Computed values

Compound & Symmetry & System & Method & Remark & Result \\
\hline
ordered Hf$_{0.75}$Ti$_{0.25}$SSe & - & phosphorus at the sulfur position (P$_{\mathrm{S}}$) (site 4 of 4) in a sheet, 1/12 substitution & HSE06 hybrid DFT & doubtful & work function 6.44 eV \\
(0 1 0) Sc$_{2}$ZrNiAu$_{2}$Al$_{3}$ surface & No. 38 & 18.7 Å slab & DFT (PBEsol) & - & work function 3.85 eV \\
(0 1 0) ordered ZnS$_{0.2}$Se$_{0.4}$Te$_{0.4}$ surface & No. 8 & 8.2 Å slab & HISS & - & electron affinity 3.17 eV \\
Ta-Cr compound Ta$_{7}$Cr$_{6}$ & No. 166 & (10$\bar{1}$1)-oriented surface, 8.4 Å slab & r2SCAN meta-GGA & - & work function 4.12 eV \\
Ni$_{2}$AuInSb (nickel gold indium antimonide) & No. 156 & neutral gold vacancy (V$_{\mathrm{Au}}$), vs. pure elements, 45 atoms/cell & HSE06 hybrid DFT & doubtful: it includes the strain energy of another functional's geometry & formation energy 0.88 eV \\
CuAl2-type AgIn$_{2}$ & - & copper at the silver position (Cu$_{\mathrm{Ag}}$), 1/8 substitution & r2SCAN meta-GGA & - & substitution energy 0.14 eV \\
Ag-Cu compound Ag$_{3}$Cu & No. 123 & (1 1 0)-oriented surface, 4.0 Å slab & r2SCAN+SOC & - & theoretical band gap 0.00 eV \\
Ag6GaAl & P4/mmm & Cd substituting for Ag (next to 8 Ag and 4 Ga), 1 in 24 & MACE-MPA-0 (machine-learned potential) & - & substitution energy -0.01 eV \\
Y$_{2}$Ti$_{2}$Ga$_{2}$B (yttrium titanium gallium boride) & No. 12 & - & TASK & - & theoretical band gap 0.00 eV \\
Co2HfSiGe & Cmcm & - & N12 & - & formation energy -0.83 eV/atom \\
Ba2BiI & R-3m & (10-10) surface, 13.1 Å film & r2SCAN meta-GGA & - & mean distance to the nearest neighbour 3.442 Å; distance between the film's outermost nuclei 11.58 Å; shortest distance between two atoms 3.249 Å \\
PtTeCl$_{2}$ & No. 2 & two-dimensional (2D) nanosheet, 1-layer & r2SCAN meta-GGA & - & ionization potential 7.13 eV \\